Compound	Symmetry	Case	Functional	Remark	Isotropic ¹³C hyperfine coupling constant [MHz]	b(¹³C) (where A∥ = a + 2b) [MHz]
C	Fd-3m	Ni on C's site, charge 0, spin 1, about C3v symmetry, nucleus: C with 3 C at 1.51 Å and 1 Ni at 1.77 Å, 1.77 Å from the atom with the most spin	r²SCAN on HSE06 geometries	in a test radical the isotropic part was over 25% off the all-electron value	-9.20	-1.61